Formula & Symmetry & System & Method & Lattice parameter a [angstrom] & Doped-site bond distance d$_{avg}$, averaged over the 12 nearest neighbours [angstrom] & Relative change in volume per atom [%] \\
\hline
cubic Sc$_{3}$AlN & Pm$\bar{3}$m & iron incorporated on the aluminum sublattice (Fe$_{\mathrm{Al}}$), 1-in-7 replacement & GGA-PBEsol & 4.373 & 3.032 & -0.157 \\